crystal & symmetry & case & functional & remark & defect formation enthalpy ΔH$_f$ [eV] \\
\hline
BaCaSbBr & R$\bar{3}$m, no. 166 & neutral point defect V$_{\mathrm{Ca}}$, 32-atom supercell, elemental reference states & DFT-PBEsol & - & 4.1 \\
LaMnGe & P4/nmm, no. 129 & neutral point defect Mn$_{\mathrm{La}}$, 24-atom supercell, elemental reference states & PET-OMat-S (machine-learned potential) & - & 1.9 \\
MgHf$_4$N$_5$ & I4/m, no. 87 & neutral point defect H$_{\mathrm{i}}$, 30-atom supercell, elemental reference states & PET-OMAD-S (machine-learned potential) & - & 1.4 \\
SnPt4Se10 & P-3m1 & neutral Pt interstitial, 45-atom cell, from the pure elements & r2SCAN+D3(BJ) & - & 1.4 \\
Y3PtGa3Sn2 & P31m & neutral Sn vacancy, 27-atom cell, from the pure elements & r2SCAN+SOC & doubtful: it includes the strain energy of another functional's geometry & 1.2 \\
Cd$_2$OS & P3m1, no. 156 & neutral point defect V$_{\mathrm{Cd}}$ (next to 1 O), 36-atom supercell, elemental reference states & AM05 & - & 3.3 \\
TiTe & P4/nmm, no. 129 & neutral point defect V$_{\mathrm{Te}}$, 32-atom supercell, Ti-rich conditions & HSE06+D3(BJ) & doubtful: it includes the strain energy of another functional's geometry & 2.2 \\
Ti4CuGaN2 & P-6m2 & neutral Cu interstitial, 32-atom cell, from the pure elements & WC & doubtful: it includes the strain energy of another functional's geometry & -0.6 \\
In$_4$Ga$_2$AlAs$_7$ & Cm, no. 8 & neutral point defect V$_{\mathrm{Ga}}$ (site 1 of 2), 42-atom supercell, elemental reference states & DFT-HSE06 & doubtful: it includes the strain energy of another functional's geometry & 3.7 \\
calcite-type FeBO3 & R-3c & neutral B-on-Fe antisite, 40-atom cell, from the pure elements & r2SCAN+rVV10 & doubtful: it includes the strain energy of another functional's geometry & 0.8 \\
V6IrAl & Pm-3 & neutral V-on-Ir antisite, 32-atom cell, from the pure elements & DFT-HSE06 & doubtful: it includes the strain energy of another functional's geometry & 2.5 \\
Hf4Se5Te3 & Pm & neutral H interstitial, 24-atom cell, from the pure elements & DFT (LDA) & doubtful: it includes the strain energy of another functional's geometry & 0.5 \\
TaPtAl & F$\bar{4}$3m, no. 216 & neutral point defect Pt$_{\mathrm{Ta}}$, 24-atom supercell, elemental reference states & DFT-HSE06 & doubtful: it includes the strain energy of another functional's geometry & 3.0 \\
Zr$_8$N$_2$O & C2/m, no. 12 & neutral point defect V$_{\mathrm{Zr}}$ (12-fold site), 33-atom supercell, elemental reference states & DFT-HSE06 & doubtful: it includes the strain energy of another functional's geometry & 2.9 \\
Pt$_9$Zn$_2$Sn & P4/mmm, no. 123 & neutral point defect V$_{\mathrm{Pt}}$ (site 4 of 4), 24-atom supercell, elemental reference states & MACE-MPA-0 (machine-learned potential) & - & 0.9 \\
In7AlAs5Sb3 & Pm & neutral In-on-As antisite (site 3 of 5), 32-atom cell, from the pure elements & MACE-MPA-0 (machine-learned potential) & - & 1.3 \\